Within r2SCAN+rVV10, Rb$_2$ZrAs$_2$ in Ibam, No. 72 is found to have a net spin moment of 0.00 μ_B/atom.
Hf$_2$BeSi in Amm2, No. 38 (spin-orbit: if heavy) was studied in the bands' velocities (r2SCAN, with PBEsol's spin-orbit correction), where its plasma frequency (r2SCAN, with any SOC correction) equals 4.31 eV.
Within r2SCAN, KNa$_8$V$_3$O$_3$S$_9$ in Cmc2$_1$, No. 36 is found to have a r2SCAN BTE mean free path Λ$_{50}$ at 50% thermal conductivity accumulation at 300 K of 12.0 nm and a proportion of heat-carrying phonon scattering due to four-phonon interactions in an r2SCAN BTE calculation at 300 K of 25.4 %.
AgMg$_2$InS$_4$ in Cmmm, No. 65 was studied in r2SCAN+rVV10, where its average volume per atom equals 18.7 A^3/atom.
Within r2SCAN, the TiMo$_2$ZnC$_2$ (0001) surface in P6$_3$/mmc, No. 194 is found to have a surface energy γ of 1.88 J m-2.
Cu$_3$Au in I4/mmm, No. 139 was studied in r2SCAN, where its transport spin polarisation P$_t$ (negative for minority spin) equals 0.00 %, its ħω_p (minimum over directions) equals 7.86 eV, its ω$_p$ (maximum over directions) equals 8.73 eV, its ρλ product equals 8.2 10⁻¹⁶ Ω m², its best-axis resistivity scaling figure of merit ρ$_0$ × λ equals 7.3 10⁻¹⁶ Ω m² and its highest ρλ among the transport axes equals 8.8 10⁻¹⁶ Ω m².
SrPtBi in F$\bar{4}$3m, No. 216 was studied in r2SCAN, where its minimum plasma energy over polarizations equals 3.88 eV, its second-highest principal plasma energy divided by the highest equals 1, its flat-surface absorptance averaged over the solar spectrum equals 55 %, its visible light transmittance of a film 10 nm thick equals 34 %, its LSPR quality factor −ε′/ε″ (λ = 633 nm) equals 0.00 and its R(633 nm) equals 33 %.
Within r2SCAN, the Ba$_2$Sr$_3$Ge$_2$N$_6$ (010) surface in C2/c, No. 15 is found to have a surface energy γ of 0.81 J m-2.
Within r2SCAN, MnCu$_2$ in I4/mmm, No. 139 is found to have a net spin moment of 1.32 μ_B/atom.
Be$_2$PN$_3$ in Imm2, No. 44 (temperature: 300, mass of: P, mass: 75.0) was studied in Boltzmann equation in r2SCAN, with P's mass set to 75, where its coherence fraction κ$_C$/(κ$_P$ + κ$_C$) at 300 K from r2SCAN BTE calculations with one element's mass modified equals 0.20 %, its four-phonon contribution to the total scattering rate of heat-carrying phonons at 300 K with one element's mass modified (BTE, r2SCAN) equals 1.6 %, its mean free path above which phonons carry half of the heat at 300 K (Boltzmann transport equation, r²SCAN, altered mass for one element) equals 201.3 nm, its r2SCAN phonon thermal conductivity in the a direction at 300 K from Boltzmann transport theory with one element's mass artificially altered equals 241.71 W/mK, its r2SCAN lattice thermal conductivity κ$_{lat}$ in the b direction at 300 K from the Boltzmann transport equation with one element's mass altered equals 116.41 W/mK and its κ$_{ph}$ ∥ c (300 K, phonon BTE, DFT-r2SCAN, modified mass for one element) equals 100.60 W/mK.
Within r2SCAN+rVV10, Mg$_6$Be$_{24}$Se$_{25}$S$_5$ in P$\bar{4}$m2, No. 115 is found to have a crystal density of 3.81 g/cm3, an energy above the convex hull of competing phases of 40 meV atom⁻¹ and a cohesive energy (E$_{coh}$) of 4.18 eV atom⁻¹.
Within r2SCAN with the gap of HSE06, with independent particles, Ag2Zn2GeSiTe6 in P21 is found to have a maximum principal index of refraction at λ = 1550 nm of 3.07.
Ba$_2$CuF$_6$ in Cmce, No. 64 was studied in r2SCAN+U+rVV10, where its wavenumber of the softest optical phonon equals 53 1/cm.
Within r2SCAN+U, TlFeO2 in No. 62 is found to have a net spin moment of 0.00 μ_B/atom.
Cu$_2$HgSiTe$_4$ in I$\bar{4}$, No. 82 was studied in HSE06, where its theoretical E$_g$ equals 1.03 eV.
Within r2SCAN, MgSi$_2$B$_2$O$_8$ in Pnma, No. 62 is found to have an average volume per atom of 9.8 A^3/atom.
Within r2SCAN+rVV10, the (110) surface of Mg4MnTe4S in I-4 is found to have a surface energy γ of 0.66 J m-2.
Within r2SCAN, HfTa$_3$Fe$_5$Sb$_4$ in R3m, No. 160 is found to have a maximum magnetic moment on an individual atom of 2.28 μ_B, a saturation magnetization of 0.15 T, a spin polarization ratio at the Fermi energy (absolute value) of 75 % and an E(lowest non-FM order) − E(FM) of 9 meV per magnetic atom.
Within r2SCAN+rVV10, HgZnTe$_2$ in Pna2$_1$, No. 33 is found to have a lattice thermal conductivity along the most conductive direction at 300 K (BTE, r2SCAN) of 0.98 W/mK.
Within r2SCAN, Zr$_6$AsS$_4$ in P$\bar{6}$2m, No. 189 is found to have a formation energy from the elements of -1.43 eV atom⁻¹.
Ti$_5$HgB$_8$ in P$\bar{6}$m2, No. 187 was studied in r2SCAN, where its bulk resistivity at room temperature equals 20.3 μΩ cm.
ScTi$_4$C$_5$ in I4/m, No. 87 was studied in r2SCAN, where its modulus of rigidity (G) equals 161 GPa and its E-modulus equals 393 GPa.
CoZn in P4/mmm, No. 123 was studied in r2SCAN, where its formation energy from the elements equals 0.01 eV atom⁻¹.
Within r2SCAN with the gap of HSE06, with independent particles, beta-tellurium dioxide is found to have a k$_{film}$(532 nm) of 0.00 and a n$_{film}$(532 nm) of 2.28.